With r2SCAN on HSE06 geometries, we obtain for a Ta-on-Zr substitution complexed with a Mg-on-Zr substitution (Ta_Zr–Mg_Zr) in m-zirconium dioxide (charge 0, spin 1/2, about C1 symmetry, nucleus: Zr with 7 O at 2.03 to 2.27 Å, 2.2 Å from the atom with the most spin) (remark: this charge is never the stable one; the isotropic part lacks core polarization; in a test radical the isotropic part was over 25% off the all-electron value) a Zr-91 spin-dipolar hyperfine constant A_dip (A∥ = A_iso + 2A_dip) of 0.59 MHz.
Calculations on a W-on-Hf substitution complexed with an Al-on-Hf substitution (W_Hf–Al_Hf) in ordered Hf0.5Zr0.5O2 (space group Pc) (polar orthorhombic phase, Hf and Zr in alternate (001) planes, charge 0, spin 1/2, about C1 symmetry, nucleus: Zr with 7 O at 2.06 to 2.27 Å, 3.39 Å from the atom with the most spin) with DD-PBE0 on HSE06 geometries (remark: hardly checked against measurements for such a metal; the isotropic part lacks core polarization) yield a Zr-91 spin-dipolar hyperfine constant A_dip (A∥ = A_iso + 2A_dip) of -0.76 MHz.